Calculated properties

r²SCAN+rVV10 gives Fr₂NaTlI₆ (Fm3̄m, #225) an energy spacing of the two uppermost valence bands of 0.00 eV.

r²SCAN+rVV10 predicts that ZnInGaTe₄ (I4̄, #82) has an energy spacing of the two uppermost valence bands of 0.00 eV.

r²SCAN+rVV10 gives Rb₂LiCaBr₅ (Cmc2₁, #36) an energy spacing of the two uppermost valence bands of 0.00 eV.

r²SCAN gives SrV₂O₆ (strontium metavanadate) (C2/c, #15) an energy spacing of the two uppermost valence bands of 0.00 eV.

r²SCAN+rVV10 predicts that Tl₂YInBr₆ (R3, #146) has an energy spacing of the two uppermost valence bands of 0.92 eV.

r²SCAN predicts that Cs₂As₂O₅ (P1, #1) has an energy spacing of the two uppermost valence bands of 0.59 eV.

r²SCAN gives ordered CaHf₀.₅Zr₀.₅O₃ (P2₁/c, #14) an energy spacing of the two uppermost valence bands of 0.00 eV.

r²SCAN+rVV10 gives CsErNb6Br18 (P-31c) an energy spacing of the two uppermost valence bands of 0.06 eV.

r²SCAN predicts that YSF (yttrium fluorosulfide) (Pnma, #62) has an energy spacing of the two uppermost valence bands of 0.00 eV.

r²SCAN+rVV10 gives Ni2In-type rubidium sulfide (P6₃/mmc, #194) an energy spacing of the two uppermost valence bands of 0.32 eV.

r²SCAN+rVV10 gives NbHTeS (R3m) an energy spacing of the two uppermost valence bands of 0.40 eV.

r²SCAN gives RbNaYF5 (C2/c) an energy spacing of the two uppermost valence bands of 0.00 eV.

r²SCAN predicts that Li₄AsF (Cmc2₁, #36) has an energy spacing of the two uppermost valence bands of 0.51 eV.

r²SCAN predicts that Rb₂Th(AsO₄)₂ (P2₁/c, #14) has an energy spacing of the two uppermost valence bands of 0.00 eV.

r²SCAN predicts that NaAg2HCl4 (Fmm2) has an energy spacing of the two uppermost valence bands of 0.11 eV.

r²SCAN+rVV10 predicts that C₁₅H₁₆N₄O₂ (Cc, #9) has an energy spacing of the two uppermost valence bands of 0.00 eV.

r²SCAN+U predicts that CoAsO₄ (I4₁md, #109) has an energy spacing of the two uppermost valence bands of 0.00 eV.

r²SCAN predicts that Sr₅Ta₄O₁₅ (P3̄m1, #164) has an energy spacing of the two uppermost valence bands of 0.12 eV.

r²SCAN+rVV10 predicts that C24H28O11S2 (C2) has an energy spacing of the two uppermost valence bands of 0.03 eV.

r²SCAN+U predicts that Sn5W8O22 (P63/m) has an energy spacing of the two uppermost valence bands of 0.08 eV.

r²SCAN gives CsAc(CO₃)₂ (C2/c, #15) an energy spacing of the two uppermost valence bands of 0.00 eV.

r²SCAN+rVV10 predicts that Cs₂Pb₂O₃ (I2₁3, #199) has an energy spacing of the two uppermost valence bands of 1.00 eV.

r²SCAN gives Li₃CuNb₄O₁₂ (P1, #1) an energy spacing of the two uppermost valence bands of 0.04 eV.

r²SCAN predicts that Fr₂LiIr(CN)₆ (Fm3̄m, #225) has an energy spacing of the two uppermost valence bands of 0.00 eV.